Calculated properties

| compound | space group | case | functional | remark | result |
|---|---|---|---|---|---|
| trigonal Hf2Au4Cd3 | #164 | - | DFT (PBEsol) | without LO-TO splitting | highest Γ-point phonon frequency 143 cm-1 |
| monoclinic W4CuAgGa2 | #6 | -1.5% biaxial strain in the (001) plane | HSEsol | - | theoretical band gap 0.00 eV |
| tetragonal Cr3FeS4 | #121 | on the lattice of Cu3FeS4 | HISS | - | maximum local spin moment 3.430 μ_B |
| tetragonal Mg2Pt9Ru | #123 | - | PET-OMat-S (machine-learned potential) | - | lowest optical-branch frequency at the BZ center (negative for an imaginary mode) 52.70 cm-1 |